Task: estimate the PBEsol+DMFT result for Ni8CuAg5 [Amm2].
Answer: maximum PM-phase persistent d-shell moment 0.378 μB, max. d-shell μ_inst 1.023 μB and mass enhancement m*/m 2.546

Task: estimate the LDA result for aluminum substituting for gallium in Au2 Ga2 Sn1 [P63/mmc] (sublattice concentration 1/12) (remark: doubtful: it includes the strain energy of another functional's geometry).
Answer: ΔE_sub -0.37 eV

Task: estimate the r2SCAN result for Al1 P1 S1 Zn1 [R3m].
Answer: lattice parameter a 3.846 angstrom and unit-cell parameter c 18.77 angstrom

Task: estimate the AM05 result for O3-NaTiS2.
Answer: density of states within about 0.4 eV of the Fermi energy 0.604 states/eV per atom

Q: What does HSE06+D3(BJ) give for a neutral missing tellurium atom (next to 1 S, 3 Sb and 2 Te) in In1 S2 Sb3 Te4 [P1] (30-atom simulation cell, with respect to the elemental phases) (remark: doubtful: it includes the strain energy of another functional's geometry)?
A: The defect formation energy is 1.66 eV.

Task: estimate the r2SCAN result for a neutral titanium antisite on the silicon site (next to 6 Mo) in C2 Mo1 Si1 Ti2 [P-6m2] (48-atom simulation cell, with respect to the elemental phases).
Answer: defect formation energy 0.05 eV

Q: What does HSE06 give for cadmium substituting for indium in In1 Nb1 O4 [P2/c] (sublattice concentration 1/4)?
A: The calculated widest DOS gap near the Fermi level E_F is 4.249 eV, the calculated energy separation between the highest filled and lowest empty states is 0.000 eV, the total spin magnetic moment of the cell is 1 μB and the max. atomic spin moment m_s is 0.191 μB.

Q: What does DSH give for a neutral missing aluminum atom (site 1 of 2) in Al4 Ga3 P7 [R3] (calculated in a cell of 28 atoms)?
A: The calculated widest DOS gap near the Fermi level E_F is 1.130 eV, the calculated energy separation between the highest filled and lowest empty states is 1.010 eV, the total spin magnetic moment of the cell is 2.999 μB and the max. atomic spin moment m_s is 0.302 μB.

Task: estimate the r2SCAN result for Ti substituting for Bi in LuBiO3 [Pnma] (12.5% Ti).
Answer: total spin magnetic moment of the cell 1 μB and max. atomic spin moment m_s 0.154 μB

Q: What does PBEsol give for Cr2 V3 W6 [C2/m]?
A: The compression modulus is 280 GPa.

Q: What does r2SCAN give for Cu substituting for Ag (4-fold site) in CaAg5F8 [I-4] (1 in 10) (remark: doubtful: it includes the strain energy of another functional's geometry)?
A: The ΔE_sub is -1.44 eV.

Q: What does optB88-vdW give for a neutral Li interstitial in Ge2Si3 [I41] (40-atom cell, Ge-rich) (remark: doubtful: it includes the strain energy of another functional's geometry)?
A: The defect formation energy is 0.58 eV.